{"formula": "Ga4Sb3Bi", "sg": "Cm", "case": "Cm site ordering, fraction of unlike pairs = 46%", "xc": "vdW-DF2", "E − E(Pm ordering) [meV/atom]": 0.020}
{"formula": "Ga3AlAs4", "sg": "Cc", "xc": "DFT-PBEsol", "E − E(Pm ordering) [meV/atom]": -0.043}
{"formula": "In2SeS", "sg": "Pnma", "xc": "DFT (LDA)", "remark": "doubtful: it includes the strain energy of another functional's geometry", "E − E(Pm ordering) [meV/atom]": 0.530}
{"formula": "Pb8S3Se5", "sg": "Pmmm", "xc": "DFT-PBEsol", "E − E(Pm ordering) [meV/atom]": 2.314}
{"formula": "Ge4SSe3", "sg": "Cc", "xc": "DFT (LDA)", "remark": "doubtful: it includes the strain energy of another functional's geometry", "E − E(Pm ordering) [meV/atom]": -0.455}
{"formula": "TaNbO5", "sg": "P1", "case": "P1 site ordering, fraction of unlike pairs = 33%", "xc": "MACE-MPA-0 (machine-learned potential)", "E − E(Pm ordering) [meV/atom]": -1.219}
{"formula": "Sn4SSe3", "sg": "Cc", "xc": "r²SCAN+rVV10", "remark": "doubtful: the k-mesh, or the interpolation on it, may be too coarse", "E − E(Pm ordering) [meV/atom]": -0.261}
{"formula": "RuRhAl2", "sg": "P2/m", "case": "P4/mmm ordering", "xc": "DFT (r2SCAN)", "E − E(Pm ordering) [meV/atom]": 4.659}
{"formula": "InAlAsSb", "sg": "Ima2", "case": "Cm ordering", "xc": "r²SCAN0", "remark": "doubtful: it includes the strain energy of another functional's geometry", "E − E(Pm ordering) [meV/atom]": -1.996}
{"formula": "Bi3SbTe6", "sg": "R-3m", "xc": "r²SCAN+rVV10", "remark": "doubtful: it includes the strain energy of another functional's geometry", "E − E(Pm ordering) [meV/atom]": -0.249}
{"formula": "MgZnO2", "sg": "Pmn21", "xc": "hybrid DFT (HSE06)", "remark": "doubtful: it includes the strain energy of another functional's geometry", "E − E(Pm ordering) [meV/atom]": -1.495}
{"formula": "In3GaP3As", "sg": "Imm2", "case": "Imm2 site ordering, fraction of unlike pairs = 42%", "xc": "MACE-MPA-0+D3(BJ) (machine-learned potential)", "E − E(Pm ordering) [meV/atom]": 0.119}
{"formula": "Cd2SSe", "sg": "Pmc21", "case": "Pmc21 order with 25% unlike pairs", "xc": "DFT-PBE", "E − E(Pm ordering) [meV/atom]": 1.345}
{"formula": "AlGaAs2", "sg": "Cm", "xc": "DFT (LDA)", "E − E(Pm ordering) [meV/atom]": -0.002}
{"formula": "MgZn3O4", "sg": "Cm", "case": "Cm order with 46% unlike pairs", "xc": "DFT-PBE", "E − E(Pm ordering) [meV/atom]": -0.570}
{"formula": "CaPbZrTiO6", "sg": "Amm2", "xc": "hybrid DFT (HSE06)", "remark": "doubtful: it includes the strain energy of another functional's geometry", "E − E(Pm ordering) [meV/atom]": 3.154}
{"formula": "Mg4SSe3", "sg": "Cm", "case": "Cm site ordering, fraction of unlike pairs = 42%", "xc": "MACE-MPA-0 (machine-learned potential)", "E − E(Pm ordering) [meV/atom]": 0.401}
{"formula": "GaAl3N4", "sg": "Cm", "case": "Cm site ordering, fraction of unlike pairs = 42%", "xc": "DFT-PBEsol", "E − E(Pm ordering) [meV/atom]": 0.393}
{"formula": "Ta2NbCN2", "sg": "Cm", "case": "Cm order with 44% unlike pairs", "xc": "PET-OMat-S (machine-learned potential)", "E − E(Pm ordering) [meV/atom]": -1.780}
{"formula": "In2GaAlSb4", "sg": "Fmm2", "xc": "DFT-PBE", "E − E(Pm ordering) [meV/atom]": -0.749}
{"formula": "GaAlN2", "sg": "R3m", "case": "R3m site ordering, fraction of unlike pairs = 25%", "xc": "PBE+D3(BJ)", "remark": "doubtful: it includes the strain energy of another functional's geometry", "E − E(Pm ordering) [meV/atom]": 3.985}
{"formula": "Ta2SSe3", "sg": "Cm", "xc": "DFT (LDA)", "remark": "doubtful: it includes the strain energy of another functional's geometry", "E − E(Pm ordering) [meV/atom]": -0.622}
{"formula": "Ga3AlSb4", "sg": "P1", "case": "Cm site ordering, fraction of unlike pairs = 42%", "xc": "DFT (r2SCAN)", "remark": "doubtful: it includes the strain energy of another functional's geometry", "E − E(Pm ordering) [meV/atom]": -0.081}
{"formula": "In2Al2As2SbP", "sg": "P1", "case": "P1 site ordering, fraction of unlike pairs = 56%", "xc": "DFT-PBE", "E − E(Pm ordering) [meV/atom]": -1.792}